formula & case & method & remark & quadrupole coupling C_Q of ¹⁷O [MHz] & field-gradient asymmetry η \\
\hline
low-density amorphous InGaZnO4 (5.24 g/cm³) & O atom (bonded to 1 Ga and 2 Zn; to 1 In, 1 Ga and 1 Zn without the defect; 3.25 Å from the defect) at interstitial H (charge +1; as a hydroxyl; nearest metals Zn at 2.6 Å, Zn at 2.6 Å, In at 2.8 Å, In at 2.9 Å and Ga at 3.2 Å) & DFT (r2SCAN) & such values missed their lab check; a learned potential made the glass & 5.13 & 0.72 \\